| crystal | system | theory | remark | result |
|---|---|---|---|---|
| reaction Ge2H6(g) → 2 GeH3(g) | - | CCSD(T)//ωB97X-D3(BJ) | not checked against measurements | bond strength (BDE, 0 K) 2.98 eV |
| amorphous HfO2 with 6.7 OH/nm² | reaction OH* + FC6H4NH2 → C6H5FN* + H2O, lateral cell area 1.19 nm², under 10 Pa of gas | transition-state theory on rev-vdW-DF2//r2SCAN+rVV10 | this method missed its lab check on sticking probabilities; a lower path may exist; one patch of a glass that a learned potential made | activation energy for reaction out of the adsorbed state from the Arrhenius equation at 250 °C 0.88 eV; common logarithm of the forward reaction rate coefficient (per second, from the adsorbed state) at 250 °C 4.6; log10 γ (γ = reaction probability per collision) at 250 °C -7.3 |